First-principles data

SnSiGe2 (I-42d), (110) surface, 4.2 Å film, hydrogen-capped; HSE06@PBE; ionization energy 5.35 eV
rh-indium oxide (0001), d_slab = 9.8 Å; LDA; ionization energy 6.80 eV [observed: In2O3 (Ia-3): ionisation energy = 8.15 eV]
indium nitride (10-10), d_slab = 9.3 Å; PBE; ionization energy 5.14 eV
bulk Janus 3R-MoSSe, two-dimensional (2D) nanosheet, 2 ML; LDA (remark: doubtful); ionization energy 4.51 eV
WSeTe, Bi substituting for W in a sheet, 1 in 12; HSE06 (remark: doubtful); ionization energy 5.07 eV
tungsten dioxide (R3m, #160), two-dimensional (2D) nanosheet, 4 ML; HSE06@PBE; ionization energy 6.51 eV
TiGeO4 (010) (Cmmm, #65), d_slab = 16.3 Å; r²SCAN; ionization energy 8.01 eV
gallium nitride (10-10), d_slab = 5.5 Å; HSE06@PBE; ionization energy 6.59 eV [observed: GaN (P63mc): ionisation energy = 7.5 eV (p-type; sum of electron affinity and band gap)]
GeSb2Te4 (R3m), sheet, 1 layer; SCAN (remark: doubtful); ionization energy 4.71 eV
ZrTiN2O (010) (Cc, #9), d_slab = 10.8 Å; PBE; ionization energy 5.68 eV
ordered Ga0.75Al0.25P0.25As0.75 (010) (Cm, #8), d_slab = 4.0 Å; HSE06@PBE; ionization energy 5.84 eV
ordered Sc0.5Ga0.5N (11-20) (P3m1, #156), d_slab = 6.8 Å; PBE; ionization energy 4.43 eV
LiCaN (Pnma), (010) surface, 3.6 Å film; PBEsol; ionization energy 2.40 eV
InGaAlAs3 (11-20) (P3m1, #156), d_slab = 8.2 Å; PBE; ionization energy 4.98 eV
HfZrO4 (Pmmn), (100) surface, 5.4 Å film; HSE06@PBE; ionization energy 5.84 eV
silver bismuth sulfide (11-20) (R-3m, #166), d_slab = 6.2 Å; PBEsol+D3(BJ); ionization energy 5.20 eV